First-principles data

- Ti3GaN (Cmcm): r²SCAN ΔE_f -1.18 eV per atom
- Co5Rh6Si (P4/mmm), no spin: r²SCAN ΔE_f 0.10 eV per atom
- Zn3Ge7P6 (P-4m2, #115): r²SCAN ΔE_f -0.18 eV per atom
- Na5Ca7Co4N12 (Pm): r²SCAN ΔE_f -0.50 eV per atom
- Bi(TeO3)I (P21/c): HSE ΔE_f -0.94 eV per atom
- ordered In0.5Ga1.5O3 (P-1, #2): r²SCAN ΔE_f -2.02 eV per atom
- Li3Pd2H3 (P63/mmc): r²SCAN ΔE_f -0.34 eV per atom
- Cu24As7S32At (P-42m, #111): r2SCANh ΔE_f -0.26 eV per atom
- ThSnO4 (P2/c): HSE06+D3 ΔE_f -2.86 eV per atom
- La2MgTe3Se (Pnma, #62): r²SCAN ΔE_f -1.69 eV per atom
- Tm6Ni16Zn7 (Fm-3m, #225): r²SCAN ΔE_f -0.42 eV per atom
- RbLa2InGeTe2 (P6_3/mmc, #194): r2SCAN+rVV10 ΔE_f -1.20 eV per atom